With r²SCAN+rVV10, we obtain for the band of the skeletal bend at Mo bonded to five C and O (mixed with the skeletal bend at C bonded to Mo and O; one mode per cell) at the reacting site after the step Mo(CO)6 → Mo(CO)5* + CO on OH-terminated α-cristobalite SiO2(101) with 4.9 single Si-OH groups per nm² (cell covering 1.6 square nanometres) (remark: the product may have lower forms) a share of the named motion in the band of 49 %. Calculations on the band of the wag of NH2 bonded to Si (mixed with the Si-N stretch of NH2 bonded to Si; the lower in wavenumber of 2 such; one mode per cell) at the reacting site after the step N-H* + MoO2Cl2 → N-MoO2Cl* + HCl on Si(100)-(2×1), with one NH2 and one H on each dimer, and every NH2 on the same side of the row (1.2 nm² cell) with r²SCAN+rVV10 (remark: the product may have lower forms) yield a share of the named motion in the band of 65 %.